ordered MgHf0.5Ti0.5N2 in P2/m, monoclinic (+1.5% uniaxial strain parallel to [001]) was studied in mBJ, where its calculated direct band gap equals 1.494 eV.
Sr3PdAs4 in Immm, orthorhombic (-1.2% equibiaxial strain in (001)) was studied in r2SCAN, where its DOS near E_F (about ±0.2 eV) equals 0.246 states/eV per atom, its strain energy equals 2.397 meV/atom and its average in-plane stress (tensile positive) equals -1.174 GPa.
ordered Mg0.5Cd0.5GeAs2 in I-4, tetragonal was studied in PBEsol, where its stiffness matrix element C33 equals 73.92 GPa, its stiffness matrix element C44 equals 36.82 GPa, its Hill-averaged Poisson ratio equals 0.303, its v_L (polycrystal) equals 4.397 km/s, its transverse acoustic velocity v_T in polycrystalline form equals 2.339 km/s and its Θ_D (elastic) equals 267.0 K.
ordered In0.2Ga0.2Al0.6P in Imm2, orthorhombic (+0.5% equibiaxial strain in (001)) was studied in PBEsol, where its calculated E_gap equals 1.42 eV.